crystal  system  theory  result
gaseous V(NEtMe)  name: (ethylmethylamido)vanadium  ωB97X-D3(BJ)  V Hirshfeld charge 0.15 e; Hirshfeld partial charge on the ethylmethylamino group -0.15 e; Hirshfeld spin population on the V atom 3.93; sum of Hirshfeld atomic spin populations over the ethylmethylamido ligand 0.07
gaseous V(SH)3⁺  doublet, cation of: tris(sulfanyl)vanadium  ωB97X-D3(BJ)  V Hirshfeld charge 0.50 e; least positive Hirshfeld charge on one sulfanyl ligand 0.16 e; most positive Hirshfeld charge on one sulfanyl ligand 0.18 e; Hirshfeld spin population on the V atom 1.28; lowest Hirshfeld spin population on one sulfanyl ligand -0.12; highest Hirshfeld spin population on one sulfanyl ligand -0.04
gaseous V(SiH3)3⁻  quartet, anion of: tris(silyl)vanadium  ωB97X-D3(BJ)  V Hirshfeld charge 0.16 e; least positive Hirshfeld charge on one silyl ligand -0.40 e; most positive Hirshfeld charge on one silyl ligand -0.36 e; Hirshfeld spin population on the V atom 2.83; lowest Hirshfeld spin population on one silyl ligand 0.05; highest Hirshfeld spin population on one silyl ligand 0.06